- BaSrLuAsO6 (F-43m): AM05 (remark: doubtful: the cell and its end members may not have kept one structure) enthalpy of mixing ΔH_mix from the Fm-3m end members Ba2LuAsO6 and Sr2LuAsO6 4.928 meV atom⁻¹